DFT results

| Crystal | Symmetry | Case | Functional | Remark | Result |
|---|---|---|---|---|---|
| monoclinic ordered BeHg₀.₅Zn₁.₅Te₃ | Cm | bismuth-for-tellurium substitution (site 6 of 6), 1 in 18 | DFT-PBEsol | - | substitutional energy 1.82 eV |
| Rh3Sn | P63/mmc | (10-10) surface, 14.5 Å film | DFT-HSE06 | doubtful | density of states N(E) averaged over approximately E_F ± 0.2 eV 0.512 states/eV per atom |
| rhombohedral intermetallic Fe₆CoNi | R3̄m | neutral iron vacancy (next to 1 Co, 4 Fe and 3 Ni), 32-atom cell, from the pure elements | SevenNet-l3i5 (machine-learned potential) | - | formation enthalpy 1.38 eV |
| tetragonal intermetallic TaAu₂Cu | P4/mmm | - | DFT-PBEsol | - | K_0 191 GPa |
| trigonal calcium nickel carbide Ca₂NiC₂ | P3̄m1 | - | vdW-DF-C09 | doubtful: it includes the strain energy of another functional's geometry | formation enthalpy -0.13 eV atom⁻¹ |
| Mo10Si5P | C2 | neutral Mo vacancy (15-fold site), 32-atom cell | BEEF-vdW | - | density of states N(E) averaged over approximately E_F ± 0.4 eV 0.660 states/eV per atom |
| hexagonal intermetallic Hf₅Ir₃ | P6₃/mcm | - | rev-vdW-DF2 | - | density of states N(E) averaged over approximately E_F ± 0.4 eV 0.863 states/eV per atom |
| trigonal Zr₃S₂Te₄ | P3m1 | - | r2SCAN+D3(BJ) | - | unit-cell edge length a 3.873 Å; c lattice constant 19.47 Å |